DFT results

Within r2SCAN meta-GGA, the (221) face of L12 TaIr$_3$ in Pm$\bar{3}$m is found to have a surface energy of 3.23 J/m2.

The (010) face of WNiB in Cmcm (no spin) was studied in r2SCAN meta-GGA, where its surface energy equals 3.00 J/m2.

The (0001) face of ScMgTl in P6$_3$/mmc was studied in r2SCAN meta-GGA, where its surface energy equals 1.06 J/m2.

The (111) surface of HfRh3C in Pm-3m was studied in r2SCAN meta-GGA, where its surface energy equals 1.31 J/m2.

The (201) face of Bi$_2$OCl$_2$F$_2$ in C2/m was studied in r²SCAN+rVV10, where its surface energy equals 0.28 J/m2.

The (100) face of A15 Nb$_3$Au was studied in r2SCAN meta-GGA, where its surface energy equals 2.34 J/m2.

The (111) face of Ti$_2$ReNi in Fm$\bar{3}$m was studied in r2SCAN meta-GGA, where its surface energy equals 2.55 J/m2.

The (211) surface of L12 LaTl3 in Pm-3m was studied in r2SCAN meta-GGA, where its surface energy equals 0.73 J/m2.

The (102) face of chalcopyrite copper gallium telluride was studied in r2SCAN meta-GGA, where its surface energy equals 0.40 J/m2.

Within r2SCAN meta-GGA, the (100) face of indium(III) antimonide-I is found to have a surface energy of 0.57 J/m2.

The (101) face of NbMo$_2$Al in P4$_2$/mmc was studied in r2SCAN meta-GGA, where its surface energy equals 2.73 J/m2.

Within r2SCAN meta-GGA, the (13-3) surface of CuGe2P3 in Cc is found to have a surface energy of 0.91 J/m2.

Within r2SCAN meta-GGA, the (211) face of L12 YTl$_3$ is found to have a surface energy of 0.67 J/m2.

The (001) face of RhOF in Pmmn was studied in r²SCAN+D4, where its surface energy equals 0.23 J/m2.

The (010) face of LaMgAl in Imma was studied in r2SCAN meta-GGA, where its surface energy equals 1.07 J/m2.

The (01$\bar{1}$1) face of Cu$_2$Al$_3$ in P$\bar{3}$m1 was studied in r2SCAN meta-GGA, where its surface energy equals 1.17 J/m2.

The (103) face of Re$_2$Al in I4/mmm was studied in r2SCAN meta-GGA, where its surface energy equals 2.93 J/m2.

The (010) face of B33 zirconium cobalt was studied in r2SCAN meta-GGA, where its surface energy equals 1.60 J/m2.

The (111) face of LuRe$_2$ in Fd$\bar{3}$m (another cut) was studied in r2SCAN meta-GGA, where its surface energy equals 2.61 J/m2.

Within r2SCAN meta-GGA, the (110) face of Sc$_2$OsCu in Fm$\bar{3}$m is found to have a surface energy of 1.72 J/m2.

Within DFT (PBE), the (111) face of cubic Laves phase SrPd$_2$ is found to have a surface energy of 0.91 J/m2.

Within r2SCAN meta-GGA, the (10$\bar{1}$1) face of NiAs-type RhBi is found to have a surface energy of 0.78 J/m2.

Within DFT (PBE), the (100) face of β-mercuric sulfide in F$\bar{4}$3m is found to have a surface energy of 0.13 J/m2.

Within r2SCAN meta-GGA, the (100) surface of orthorhombic TiNiSi in Pnma (no spin) is found to have a surface energy of 2.75 J/m2.

Within r2SCAN meta-GGA, the (103) face of Nb$_4$Al in I4/mmm is found to have a surface energy of 2.35 J/m2.

The (015) face of ordered W$_{0.5}$Mo$_{0.5}$B in Amm2 was studied in r2SCAN meta-GGA, where its surface energy equals 2.94 J/m2.

Within r2SCAN meta-GGA, the (0001) face of geikielite (magnesium metatitanate) is found to have a surface energy of 1.21 J/m2.

Within r2SCAN meta-GGA, the (01$\bar{1}$2) face of MgAl$_2$Ge$_2$ in P$\bar{3}$m1 is found to have a surface energy of 0.85 J/m2.

Within r2SCAN meta-GGA, the (101) face of MgPd$_2$Si$_2$ in I4/mmm (another cut) is found to have a surface energy of 1.01 J/m2.

Within DFT (PBE), the (0001) face of LiIr in P$\bar{6}$m2 is found to have a surface energy of 1.34 J/m2.

Experimentally, K (bcc, Im-3m) has a mean surface energy of 0.149 J/m². The (110) surface of K in Im-3m was studied in r²SCAN+rVV10, where its surface energy equals 0.14 J/m2.

The (103) surface of Sr2TiO4 in P21/c was studied in r2SCAN meta-GGA, where its surface energy equals 0.82 J/m2.